Calculations on the initial uptake of MoCl5 with no inhibitor on clean C54-TiSi₂(001) relative to a-SiO₂ with a surface coverage of 4.1 OH nm⁻² (precursor supplied at 10 Pa) with transition-state theory on r2SCAN+rVV10 (no better than guessing on published processes) (remark: this method missed its lab check on sticking probabilities; first steps on ideal surfaces, not a film's selectivity; one patch of a glass that a learned potential made; the slab has a lower form; this approach missed its lab check on selectivity; uptake on SiO2 may be too low; uptake on TiSi2(001) may be too high) yield a log10 of the uptake rate on TiSi2(001) over that on SiO2 (250 °C) of 1.0, a log10 of the uptake rate on TiSi2(001) over that on SiO2 (400 °C) of 1.8 and a log10 of the uptake rate on TiSi2(001) over that on SiO2 (550 °C) of 2.2.